crystal; symmetry; case; functional; result
In7GaSe4S4; No. 1; Sb at the Se position (site 1 of 4), 1 in every 8 substituted; DFT (LDA); calculated gap between filled and empty levels 0.000 eV
Mg3In2SnO8; Cm; neutral Mg-on-In antisite (site 1 of 2), 28-atom cell; B3PW91; "calculated gap between filled and empty levels 0.000 eV; net spin moment of the cell 1 μB; largest spin moment on one atom 0.227 μB"
Hg6SeTe5; No. 6; -; HLE16; calculated gap between filled and empty levels 0.000 eV
haydeeite (MgH6Cu3O6Cl2); -; P at the O position, 1 in every 18 substituted; DFT-PBEsol; calculated gap between filled and empty levels 0.042 eV